When Ag₄Sb₂O₅ (space group Pnna) is calculated with HSE, the calculated E_gap is 2.91 eV.